First-principles data

According to r2SCAN+rVV10//rev-vdW-DF2, the H-transfer step from adsorbed HCN to the Ir(211) surface, HCN* → CN* + H* (remark: the same calculation in rev-vdW-DF2 missed its lab check) has an activation barrier from the adsorbed reactant of 0.44 eV and an energy of the transition state relative to the gas-phase reactant of -1.83 eV.